Calculated properties

- Ga2BeTe4 (#82), ε_biax = +2% in the (001) plane: HLE17 (remark: doubtful: the result may have an error that comes from the set-up or the analysis) directionally averaged hole effective mass (harmonic mean) 0.392 m0
- HgAg2SiSTe3 (#8): DFT (r2SCAN) directionally averaged hole effective mass (harmonic mean) 0.229 m0
- anhydrous magnesium chloride, sheet: DFT (PBEsol) directionally averaged hole effective mass (harmonic mean) 0.928 m0
- ordered In0.6Al0.4P0.6As0.4 (#160): DFT (PBEsol) directionally averaged hole effective mass (harmonic mean) 0.168 m0
- In4ScY3O12 (#6): DFT (r2SCAN) directionally averaged hole effective mass (harmonic mean) 1.391 m0
- AuS2Cl (#20), +0.5% axial strain in the [100] direction: PBEsol+D3 directionally averaged hole effective mass (harmonic mean) 1.570 m0
- Mg5SrTe6 (#12): DFT (PBEsol) directionally averaged hole effective mass (harmonic mean) 0.332 m0
- Al4GaInSe6 (#8): SCAN+rVV10 directionally averaged hole effective mass (harmonic mean) 1.353 m0
- cubic lanthanum gallium oxide: vdW-DF (remark: doubtful) directionally averaged hole effective mass (harmonic mean) 1.003 m0
- Bi3SbSeTe5 (#160): rev-vdW-DF2 (remark: doubtful: the gap is so narrow that the bands may be inverted) directionally averaged hole effective mass (harmonic mean) 0.099 m0
- Pt2SnSe6 (#12), -1% axial strain in the [010] direction: DFT-LDA directionally averaged hole effective mass (harmonic mean) 0.424 m0
- ordered In0.4Ga0.6P (#44), ε_biax = +1.6% in the (100) plane: r2SCAN+D4 directionally averaged hole effective mass (harmonic mean) 0.236 m0, strain energy 6.053 meV per atom, mean in-plane normal stress in the tension-positive convention 2.696 GPa
- C5H5BrClN (#29), under 1.5 GPa pressure: r2SCAN+D3(BJ) (remark: doubtful) directionally averaged hole effective mass (harmonic mean) 3.424 m0
- Zn3GeS4 (Pmm2): DFT (r2SCAN) directionally averaged hole effective mass (harmonic mean) 0.796 m0
- VSrAsO6 (#149): DFT-LDA (remark: doubtful) directionally averaged hole effective mass (harmonic mean) 5.184 m0
- LiYbSe2 (R-3m): DFT (PBEsol) (remark: 4f levels left out) directionally averaged hole effective mass (harmonic mean) 0.608 m0, G_Hill 30.83 GPa, VRH-averaged elastic modulus E 76.08 GPa, elastic constant C11 107.2 GPa, elastic constant C12 27.84 GPa